First-principles data

## Sc2Hf3N4 (C2/m)
r²SCAN results
volumetric mass density: 9.80 g/cm3
decomposition energy (negative if stable): 71 meV/atom
cohesion energy: 6.97 eV/atom
total density of states (TDOS) at E_F: 0.31 per eV per atom

## Y3RuAl3Si2 (No. 189)
r²SCAN results
volumetric mass density: 4.80 g/cm3
decomposition energy (negative if stable): -18 meV/atom
cohesion energy: 5.12 eV/atom
total density of states (TDOS) at E_F: 0.31 per eV per atom